## interstitial C at the asymmetric 31° grain boundary (-5 -3 4)/(-3 2 1) in θ-CuAl2, site ranked 86 of 95 from the most stable by a learned potential, 0.91 solute atoms per nm²
DFT (PBEsol) results
remark: not checked against measurements
segregation energy (segregated site minus most favorable site in bulk CuAl2): 0.78 eV